Simulation summary

Q: What does ωB97X-D3(BJ) give for gaseous GeHF⁺ (doublet, cation of: fluorogermylene)?
A: The Ge–H separation is 1.594 Å, the Ge–F separation is 1.679 Å and the bond angle ∠(F–Ge–H) is 112 deg.

Q: What does B3LYP-D4/C-PCM give for the transition state in the aqueous oxidation of the Ge-H bond of GeH(GeH3)2-H (a cluster model of germanium) by peracetic acid with HF (3 further explicit waters, etchant at 1 mol/L, its parts already together, one-step oxidation; at this point: Ge-O forms, H-O forms, Ge-H breaks and O-O breaks)?
A: The Ge(central)–H(leaving) bond length is 1.632 Å, the absolute value of the imaginary frequency is 781 1/cm, the internuclear distance of the nascent Ge–O bond is 3.006 Å and the angle between the forming bond and the leaving-group bond is 9 deg.

Q: What does ωB97X-D3(BJ) give for gaseous GeH2(py)⁻ (doublet, anion of: dihydrido(pyridine)germanium)?
A: The distance from central Ge to ligand H is 1.609 Å, the Ge–N separation is 1.987 Å, the H-Ge-H bond angle is 93 deg and the bond angle ∠(H–Ge–N) is 94 deg.